DFT results

LAK on r2SCAN geometries predicts that a Ga atom (bonded to 4 O; 2.63 Å from the defect) at interstitial H (charge +1; as a hydroxyl; nearest metals Ga at 2.3 Å, Ga at 2.6 Å, In at 2.7 Å, Zn at 3.0 Å and Ga at 3.2 Å) in amorphous In-Ga-Zn oxide (In:Ga:Zn = 1:4:1) (remark: such values missed their lab check; a learned potential made the glass) has a ⁷¹Ga quadrupolar coupling constant C_Q of -25.4 MHz. HSE06 on r2SCAN geometries gives a Ga atom (bonded to 6 O; 3.99 Å from the defect) at interstitial H (charge -1; as H on metal; nearest metals Ga at 1.5 Å, Ga at 1.9 Å, Ga at 2.8 Å, In at 3.0 Å and Ga at 3.1 Å) in amorphous indium gallium oxide with an atomic In:Ga ratio of 1:2 (remark: such values missed their lab check; a learned potential made the glass; usually not the lowest form at this charge) a ⁷¹Ga quadrupolar coupling constant C_Q of -24.5 MHz. HSE06 on r2SCAN geometries predicts that a Ga atom (bonded to 4 O; 2.39 Å from the defect) at interstitial H (charge -1; as a hydroxyl; nearest metals Ga at 2.4 Å, Zn at 2.5 Å, Zn at 2.5 Å, Ga at 2.6 Å and Ga at 2.7 Å) in amorphous gallium zinc oxide with an atomic Ga:Zn ratio of 5:1 (remark: such values missed their lab check; a learned potential made the glass; metals trap two of the electrons; includes a lasting rearrangement of the glass) has a ⁷¹Ga quadrupolar coupling constant C_Q of 13.5 MHz. LAK on r2SCAN geometries gives a Ga atom (neighbours O at 1.80, 1.84, 1.87 and 1.88 Å; nearest metal Ga at 2.93 Å; 2.28 Å from the defect) at interstitial H (charge +1; as a hydroxyl; nearest metals Ga at 2.3 Å, Ga at 2.4 Å, Ga at 2.6 Å, Ga at 3.3 Å and Ga at 3.3 Å) in amorphous gallium zinc oxide with an atomic Ga:Zn ratio of 2:1 (remark: such values missed their lab check; a learned potential made the glass) a ⁷¹Ga quadrupolar coupling constant C_Q of -17.1 MHz and an electric field gradient asymmetry parameter of 0.82. LAK on r2SCAN geometries predicts that a Ga atom (with a share of the trapped electrons; neighbours O at 2.11, 2.17 and 2.18 Å; nearest metal Ga at 3.08 Å; 3.15 Å from the defect) at interstitial H (charge -1; as a hydroxyl; nearest metals Ga at 2.5 Å, Ga at 2.6 Å, Ga at 2.9 Å, Ga at 3.2 Å and Ga at 3.2 Å) in am-Ga2O3 (remark: such values missed their lab check; a learned potential made the glass; it may ionize in a larger cell; metals trap two of the electrons) has a ⁷¹Ga quadrupolar coupling constant C_Q of 10.1 MHz and an electric field gradient asymmetry parameter of 0.87. r2SCAN meta-GGA gives a Ga atom (neighbours O at 1.84, 1.85 and 1.85 Å; H at 1.61 Å; nearest metal Ga at 3.08 Å; 1.61 Å from the defect) at an O vacancy holding two H (charge 0; as two H on metals; the missing O was bonded to 1 In and 2 Ga; nearest metals Ga at 1.8 Å, In at 2.2 Å, Ga at 2.4 Å, Ga at 3.4 Å and Ga at 3.8 Å) in amorphous indium gallium zinc oxide with an atomic ratio of In:Ga:Zn = 2:3:1 (remark: such values missed their lab check; a learned potential made the glass) a ⁷¹Ga quadrupolar coupling constant C_Q of 7.1 MHz and an electric field gradient asymmetry parameter of 0.37. r2SCAN meta-GGA gives a Ga atom (bonded to 5 O; 3.54 Å from the defect) at interstitial H (charge -1; as a hydroxyl; nearest metals Ga at 2.4 Å, Ga at 2.7 Å, In at 2.7 Å, Ga at 2.8 Å and In at 3.2 Å) in amorphous indium gallium oxide with an atomic In:Ga ratio of 1:5 (remark: such values missed their lab check; a learned potential made the glass; it may ionize in a larger cell; metals trap two of the electrons, and in HSE06 such forms are almost never as stable as charge +1) a ⁷¹Ga quadrupolar coupling constant C_Q of 8.2 MHz and an electric field gradient asymmetry parameter of 0.55. LAK on r2SCAN geometries predicts that a Ga atom (bonded to 4 O; to 5 O without the defect; 2.96 Å from the defect) at an O vacancy with one H 3.6 Å away (charge -1; as H on metal; the missing O was bonded to 2 In and 1 Ga; the metals nearest to the vacant site are Zn at 1.5 Å, In at 1.9 Å, Zn at 2.1 Å, Zn at 2.6 Å and Ga at 3.0 Å) in amorphous InGaZnO4 generated with a cooling rate of 270 K/ps (remark: such values missed their lab check; a learned potential made the glass; metals trap two of the electrons, and in HSE06 such forms are almost never as stable as charge +1; includes a lasting rearrangement of the glass) has a ⁷¹Ga quadrupolar coupling constant C_Q of 13.8 MHz. HSE06 on r2SCAN geometries gives a Ga atom (bonded to 5 O; 3.84 Å from the defect) at interstitial H (charge -1; as H on metal; nearest metals In at 1.8 Å, Ga at 2.0 Å, Zn at 2.0 Å, Ga at 2.8 Å and Ga at 3.1 Å) in amorphous indium gallium zinc oxide with an atomic ratio of In:Ga:Zn = 3:2:1 (remark: such values missed their lab check; a learned potential made the glass; usually not the lowest form at this charge) a ⁷¹Ga quadrupolar coupling constant C_Q of 23.7 MHz. r2SCAN meta-GGA gives a Ga atom (bonded to 4 O; 3.11 Å from the defect) at an O vacancy with one H 2.5 Å away (charge -1; as H on metal; the missing O was bonded to 3 In; the metals nearest to the vacant site are In at 1.6 Å, In at 1.9 Å, In at 2.2 Å, Ga at 3.2 Å and In at 3.5 Å) in amorphous indium gallium oxide with an atomic In:Ga ratio of 1:1 (remark: such values missed their lab check; a learned potential made the glass; metals trap two of the electrons, and in HSE06 such forms are almost never as stable as charge +1) a ⁷¹Ga quadrupolar coupling constant C_Q of 14.8 MHz and an electric field gradient asymmetry parameter of 0.57. r2SCAN meta-GGA gives a Ga atom (bonded to 4 O; 2.72 Å from the defect) at an O vacancy holding one H (charge -1; as H on metal; the missing O was bonded to 2 Ga and 2 Zn; nearest metals Zn at 1.8 Å, Zn at 2.2 Å, Ga at 2.7 Å, Ga at 3.1 Å and Ga at 3.4 Å) in amorphous In-Ga-Zn oxide (In:Ga:Zn = 1:3:6) (remark: such values missed their lab check; a learned potential made the glass; it may ionize in a larger cell; metals trap two of the electrons, and in HSE06 such forms are almost never as stable as charge +1) a ⁷¹Ga quadrupolar coupling constant C_Q of -31.7 MHz and an electric field gradient asymmetry parameter of 0.86. r2SCAN meta-GGA predicts that a Ga atom (bonded to 5 O; 2.96 Å from the defect) at an O vacancy holding two H (charge 0; as two H on metals; the missing O was bonded to 2 Ga and 1 Zn; nearest metals Ga at 1.6 Å, Ga at 2.1 Å, Zn at 2.1 Å, Ga at 3.2 Å and In at 3.5 Å) in amorphous indium gallium zinc oxide with an atomic ratio of In:Ga:Zn = 10:1:1 (remark: such values missed their lab check; a learned potential made the glass; includes a lasting rearrangement of the glass) has a ⁷¹Ga quadrupolar coupling constant C_Q of 24.9 MHz and an electric field gradient asymmetry parameter of 0.24.